DFT results

compound  symmetry  system  functional  remark  lowest stable charge state [e]
wurtzite beryllium oxide  #186  point defect Sc_{Be}  HSE06  a charge may not be stable; this method missed its lab check  -5
ordered In₀.₂₅Al₀.₇₅P  #215  point defect Cᵢ, an ordered alloy  r²SCAN with HSE06 band edges  a lower state may be missing  -1
ordered Mg₀.₅Zn₀.₅Se  #115  point defect Nb_{Zn}, an ordered alloy  r²SCAN+rVV10 with HSE06 band edges  -  0.00
HfZrO4  P-1  Pt on Hf's site, an ordered alloy  DD-RSH-CAM  -  -4
rhombohedral bismuth selenide  -  point defect Pᵢ  r²SCAN+rVV10 with HSE06 band edges  a lower state may be missing; a further charge may be stable; this method missed its lab check  -1
ordered GeSe₀.₇₅S₀.₂₅  #2  point defect Si_{S}, an ordered alloy  HSE06  a further charge may be stable  -2
ordered In₀.₅Al₀.₅P  #115  point defect Wᵢ  DD-RSH-CAM  a lower state may be missing; this method missed its lab check  0.00
luzonite Ga₀.₇₅Al₀.₂₅As  #215  point defect P_{Al}, an ordered alloy  DD-RSH-CAM  a charge may not be stable  -1
tetragonal PbTiO3  P4mm  Ir on Ti's site  DD-RSH-CAM  a lower state may be missing  -3
ScAl7N8  Cm  interstitial Ag, an ordered alloy  r²SCAN with HSE06 band edges  a lower state may be missing; a further charge may be stable  -1
ordered ZnSe₀.₂₅S₀.₇₅  #215  point defect Mgᵢ, an ordered alloy  HSE06  a lower state may be missing; the guest may have taken a host atom's site; a further charge may be stable; this method missed its lab check  0.00
zinc-blende CdTe  F-43m  Sb on Cd's site  DD-RSH-CAM  a lower state may be missing; a charge may not be stable; a further charge may be stable  -1
ordered AlSb₀.₇₅As₀.₂₅  #215  point defect Mgᵢ, an ordered alloy  r²SCAN+rVV10 with HSE06 band edges  a further charge may be stable; a lower state may be missing; the guest may have taken a host atom's site  0.00
ordered Ga₀.₂₅Al₀.₇₅P  #215  point defect Ruᵢ, an ordered alloy  HSE06  a lower state may be missing; a charge may not be stable; a further charge may be stable; this method missed its lab check  -2
zircon-type hafnium silicate  -  point defect Arᵢ  DD-RSH-CAM  the carriers may be the host's own; a lower state may be missing; this method missed its lab check  -2
rock-salt lead selenide  #225  point defect Pt_{Pb}  HSE06  a further charge may be stable; a charge may not be stable; this method missed its lab check  0.00
ordered Mg₀.₇₅Cd₀.₂₅Te  #215  point defect As_{Mg}, an ordered alloy  DD-RSH-CAM  a charge may not be stable; a further charge may be stable  -3
B-Nb2O5  C2/c  Mo on Nb's site  HSE06  -  -2
rhombohedral lanthanum aluminate  #167  point defect Clᵢ  r²SCAN with HSE06 band edges  a lower state may be missing; a further charge may be stable; the guest may have taken a host atom's site  -1
orthorhombic Sb2Se3  Pnma  Pt on Sb's site, on the 4c site with 6 Se neighbours at a mean 2.95 Å  HSE06  a charge may not be stable; a further charge may be stable  -3
LiNbO3-type lithium tantalate  -  point defect Ni_{Ta}  r²SCAN with HSE06 band edges  a further charge may be stable; this method missed its lab check  -3
orthorhombic strontium bismuth tantalate  #36  point defect Coᵢ  r²SCAN with HSE06 band edges  a lower state may be missing; a charge may not be stable; a further charge may be stable  -1
hexagonal La2O3  P-3m1  interstitial Zn  HSE06  a lower state may be missing; a further charge may be stable; this method missed its lab check  -4
rhombohedral Bi2Te3  R-3m  interstitial Ta  r²SCAN+rVV10 with HSE06 band edges  a lower state may be missing; a further charge may be stable; this method missed its lab check  0.00